Calculated properties

W$_{3}$TaS$_{4}$Se$_{4}$ [Pmm2], Sb$_{Se}$ defect (next to 3 W), 1-in-8 replacement; r2SCAN+D3(BJ); lattice constant a: 3.283 Å; lattice constant b: 12.74 Å; lattice constant c: 5.698 Å; mean distance from the doped site to its 3 nearest neighbours: 2.750 Å; change in volume per atom: 1.230 %
α-trizinc divanadate, Sn$_{V}$ defect, 1-in-4 replacement; optB88-vdW (remark: doubtful: it includes the strain energy of another functional's geometry); substitution energy: 6.29 eV
AgSc$_{2}$Si$_{2}$ [P4/mbm], Zr$_{Sc}$ defect, 1-in-12 replacement; r2SCAN (remark: doubtful: it includes the strain energy of another functional's geometry); substitution energy: -0.06 eV
MgHg3ZnTe5 [R3m], (11-20) surface, 6.8 Å film; r2SCAN+D3(BJ); computed smallest direct gap: 1.435 eV
Pt$_{3}$W [Pmmn], (100) face, film thickness 9.1 Å; EAM (force field); surface energy: 1.99 J/m²
Al$_{3}$IrNb$_{2}$ [P6$_{3}$/mmc]; r2SCAN+SOC; volume: 15.4 Å³ per atom
TiBi$_{2}$SrO$_{6}$ [R3]; HSE06; computed widest gap near the Fermi level: 4.059 eV; computed gap between filled and empty levels: 4.059 eV
Cu$_{2}$CaO$_{3}$ [Pmmn], H$_{O}$ defect (4-fold site), 8.33% H doping; HSE06; density of states within about 0.4 eV of the Fermi level: 0.178 states/eV per atom
Zn$_{3}$SSe$_{2}$ [P31m]; r2SCAN; lattice constant a: 6.817 Å; lattice constant c: 6.463 Å
Al$_{5}$CoHf [P4/mmm], neutral Co$_{Al}$ defect (12-fold site), 28-atom simulation cell, with respect to the elemental phases; PBEsol; defect formation energy: -0.60 eV
Ti2VC3 [I4/mmm], (100) surface, 4.5 Å film; MACE-MPA-0 (machine-learned potential); surface energy: 3.36 J/m²
Y2PbTe4 [C2/m], (001) surface, 20.4 Å film; BEEF-vdW; computed band gap: 0.55 eV
PbSbO$_{2}$I [P2$_{1}$/m], (010) face, film thickness 10.6 Å; HSE06 (remark: doubtful: it includes the strain energy of another functional's geometry); surface energy: 0.23 J/m²
InCaF$_{6}$ [Fm$\bar{3}$m], (001) face, film thickness 17.2 Å; LDA (remark: doubtful); work function: 9.72 eV
ordered Ge$_{0.5}$Si$_{0.5}$O$_{2}$ [I4$_{1}$md], neutral H$_{i}$ defect, calculated in a cell of 48 atoms; r2SCAN; largest shift of a host atom: 0.203 Å
ordered Mg$_{2}$Si$_{0.25}$Sn$_{0.75}$ [Pm$\bar{3}$m], (111) face, film thickness 11.5 Å; r2SCAN; ionization potential: 3.43 eV
ZnLa$_{2}$Ca [Immm], (010) face, film thickness 10.8 Å; vdW-DF-cx; density of states within about 0.2 eV of the Fermi level: 1.142 states/eV per atom
Cd$_{2}$OTe [I$\bar{4}$2d]; TM; density of states within about 0.2 eV of the Fermi level: 0.140 states/eV per atom
CoRh$_{8}$ [I4/mmm], (100) face, film thickness 8.0 Å; r2SCAN (remark: not the ground state); density of states within about 0.2 eV of the Fermi level: 1.469 states/eV per atom; spin polarisation near the Fermi level: 9.81 %; largest spin moment on one atom: 2.210 μB
Sn$_{4}$AgAuPd$_{2}$ [P$\bar{3}$m1], neutral Vac$_{Au}$ defect, 32-atom simulation cell, with respect to the elemental phases; PBEsol; defect formation energy: 1.09 eV
Li2CaBr4 [C2/m], (110) surface, 8.1 Å film; HSE06; ionization potential: 7.82 eV
Pd$_{2}$La$_{2}$SiAs [P$\bar{6}$m2], (11$\bar{2}$0) face, film thickness 6.4 Å; optPBE-vdW (remark: doubtful: it includes the strain energy of another functional's geometry); surface energy: 1.30 J/m²
PdSr$_{2}$ [I4/mcm]; HSE12s; computed band gap: 0.00 eV
Ti$_{3}$SiO$_{8}$ [P2/m], Pd$_{Si}$ defect, 1-in-4 replacement; PBEsol; substitution energy: 6.46 eV